* InScO₃ (space group R32), neutral indium vacancy (V_In), 40-atom supercell: PBE net magnetic moment of the simulation cell (spin only) 3 μ_B, max. atomic spin moment m_s 0.477 μ_B
* zinc-blende InSb, neutral antimony antisite on the indium site (Sb_In), 32-atom supercell: r2SCAN net magnetic moment of the simulation cell (spin only) 0.013 μ_B, max. atomic spin moment m_s 0.001 μ_B
* Ga3Al2Sb5 (space group Cm), neutral Ga vacancy (site 2 of 3), 30-atom cell: PBEsol+D3(BJ) (remark: doubtful) net magnetic moment of the simulation cell (spin only) 0.935 μ_B
* Al₃GaMg₂O₈ (space group C2/m), sodium substitutional on magnesium (Na_Mg), site fraction 1/4: PBE net magnetic moment of the simulation cell (spin only) 0.997 μ_B, max. atomic spin moment m_s 0.187 μ_B
* TiSnS2Se2 (space group P3m1), As substituting for S (next to 3 Sn), 1 in 8: r²SCAN+D3(BJ) (remark: doubtful: the moment doesn't fit the electron count, so bands are partly filled on this k-mesh) net magnetic moment of the simulation cell (spin only) 0.787 μ_B, max. atomic spin moment m_s 0.180 μ_B
* BiCu₃Se₂O₈Cl francisite, neutral copper antisite on the selenium site (Cu_Se), 30-atom supercell: PBE+D3(BJ) (remark: doubtful: the moment doesn't fit the electron count, so bands are partly filled on this k-mesh) net magnetic moment of the simulation cell (spin only) 3.346 μ_B, max. atomic spin moment m_s 0.536 μ_B
* AlGaIn₂O₆ (space group R3), lead substitutional on indium (Pb_In) (site 2 of 2), site fraction 1/8: PBEsol (remark: doubtful) net magnetic moment of the simulation cell (spin only) 0.926 μ_B
* GaBP₂ (space group P3m1), neutral phosphorus vacancy (V_P) (next to 3 B and 1 Ga), 36-atom supercell: LDA (remark: doubtful) net magnetic moment of the simulation cell (spin only) 0.001 μ_B, max. atomic spin moment m_s 0.000 μ_B
* Ag₂TlI₃ (space group Cmcm), selenium substitutional on iodine (Se_I) (2-fold site), site fraction 1/12: PW91 net magnetic moment of the simulation cell (spin only) 1 μ_B, max. atomic spin moment m_s 0.399 μ_B
* HfLi₂F₆ (space group P-31m), neutral hafnium antisite on the lithium site (Hf_Li), 27-atom supercell: LDA net magnetic moment of the simulation cell (spin only) 1 μ_B, max. atomic spin moment m_s 0.391 μ_B
* InSc₂YN₄ (space group I-4m2), neutral scandium vacancy (V_Sc) (site 2 of 2), 32-atom supercell: PBE (remark: doubtful: the moment doesn't fit the electron count, so bands are partly filled on this k-mesh) net magnetic moment of the simulation cell (spin only) 1.476 μ_B, max. atomic spin moment m_s 0.140 μ_B
* Ge₅Si (space group P6₃mc), phosphorus substitutional on silicon (P_Si), site fraction 1/6: PBEsol (remark: doubtful) net magnetic moment of the simulation cell (spin only) 0.001 μ_B, max. atomic spin moment m_s 0.000 μ_B
* AuNa₃S₂ (space group R-3c), arsenic substitutional on sulfur (As_S), 12.5% As doping: PBE net magnetic moment of the simulation cell (spin only) 1 μ_B, max. atomic spin moment m_s 0.759 μ_B
* TlI (space group I4/mmm), neutral iodine self-interstitial (Iᵢ), +1% biaxial strain in the (001) plane, 32-atom supercell: PBE (remark: doubtful) net magnetic moment of the simulation cell (spin only) 0.497 μ_B, max. atomic spin moment m_s 0.123 μ_B
* Al₂GaPAs₂ (space group P3m1), silicon substitutional on arsenic (Si_As) (next to 4 Al), site fraction 1/8: PBE (remark: doubtful: the moment doesn't fit the electron count, so bands are partly filled on this k-mesh) net magnetic moment of the simulation cell (spin only) 0.504 μ_B, max. atomic spin moment m_s 0.064 μ_B
* gamma-Ge₃N₄, aluminum substitutional on germanium (Al_Ge) (4-fold site), site fraction 1/12: PBE net magnetic moment of the simulation cell (spin only) 0.982 μ_B, max. atomic spin moment m_s 0.072 μ_B
* Cd₆Se₅Te (space group P1), neutral cadmium vacancy (V_Cd) (site 6 of 6), 24-atom supercell: PBE (remark: doubtful: the moment doesn't fit the electron count, so bands are partly filled on this k-mesh) net magnetic moment of the simulation cell (spin only) 1.006 μ_B, max. atomic spin moment m_s 0.110 μ_B
* CrCuO₂ (space group C2/m), neutral oxygen self-interstitial (Oᵢ), 32-atom supercell: PBEsol net magnetic moment of the simulation cell (spin only) 1.957 μ_B, max. atomic spin moment m_s 2.694 μ_B
* GaIn₃Se₃S (space group P3m1), mercury substitutional on gallium (Hg_Ga), site fraction 1/4: PBE+D3 (remark: doubtful) net magnetic moment of the simulation cell (spin only) 0.154 μ_B, max. atomic spin moment m_s 0.007 μ_B
* KRbAs₂F₁₂ (space group P-1), silicon substitutional on arsenic (Si_As), site fraction 1/4: PBEsol net magnetic moment of the simulation cell (spin only) 1 μ_B, max. atomic spin moment m_s 0.147 μ_B
* CdKSb (space group P4/nmm), neutral cadmium vacancy (V_Cd), 24-atom supercell: LDA (remark: doubtful: the moment doesn't fit the electron count, so bands are partly filled on this k-mesh) net magnetic moment of the simulation cell (spin only) 0.641 μ_B, max. atomic spin moment m_s 0.104 μ_B
* Al3V3N8 (space group R3), Sn substituting for Al, 1 in 6: vdW-DF2 (remark: doubtful: the moment doesn't fit the electron count, so bands are partly filled on this k-mesh) net magnetic moment of the simulation cell (spin only) 0.853 μ_B, max. atomic spin moment m_s 0.210 μ_B
* WSSe (space group P-6m2), Bi substituting for Se (site 2 of 2), 1 in 16: r²SCAN+rVV10 (remark: doubtful: the moment doesn't fit the electron count, so bands are partly filled on this k-mesh) net magnetic moment of the simulation cell (spin only) 0.750 μ_B, max. atomic spin moment m_s 0.091 μ_B
* PbB₂GeO₆ (space group R-3), bismuth substitutional on lead (Bi_Pb), site fraction 1/4: LDA net magnetic moment of the simulation cell (spin only) 1 μ_B, max. atomic spin moment m_s 0.840 μ_B
* SrTiO3 (space group R3m), Bi substituting for Ti, 1 in 7: PBE net magnetic moment of the simulation cell (spin only) 1 μ_B, max. atomic spin moment m_s 0.116 μ_B
* Ga₂TeSe (space group P-6m2), arsenic substitutional on selenium (As_Se), 12.5% As doping: PBE+D3(BJ) (remark: doubtful: the moment doesn't fit the electron count, so bands are partly filled on this k-mesh) net magnetic moment of the simulation cell (spin only) 0.540 μ_B, max. atomic spin moment m_s 0.030 μ_B
* NbAlO₄ (space group Cmmm), arsenic substitutional on oxygen (As_O) (next to 1 Al and 2 Nb), site fraction 1/16: PBE net magnetic moment of the simulation cell (spin only) 1 μ_B, max. atomic spin moment m_s 0.297 μ_B
* WSe2 (space group P63/mmc), neutral W vacancy, under -1.2% of biaxial strain in the (0001) plane, 24-atom cell: PBEsol0 net magnetic moment of the simulation cell (spin only) 0.014 μ_B, max. atomic spin moment m_s 0.007 μ_B
* chalcopyrite InCuSe₂, neutral selenium antisite on the indium site (Se_In), 32-atom supercell: PBE (remark: doubtful: the moment doesn't fit the electron count, so bands are partly filled on this k-mesh) net magnetic moment of the simulation cell (spin only) 0.774 μ_B, max. atomic spin moment m_s 0.107 μ_B
* LiHS (space group Pmc2₁), manganese substitutional on lithium (Mn_Li), 12.5% Mn doping: PBE net magnetic moment of the simulation cell (spin only) 4 μ_B, max. atomic spin moment m_s 3.545 μ_B
* ThHfSi₂O₈ (space group I-4m2), phosphorus substitutional on oxygen (P_O) (site 1 of 2), site fraction 1/24: r²SCAN+D3(BJ) net magnetic moment of the simulation cell (spin only) 1 μ_B, max. atomic spin moment m_s 0.280 μ_B
* Al₃ScN₄ (space group Cm), hafnium substitutional on scandium (Hf_Sc) (site 2 of 2), site fraction 1/4: r2SCAN net magnetic moment of the simulation cell (spin only) 1 μ_B, max. atomic spin moment m_s 0.214 μ_B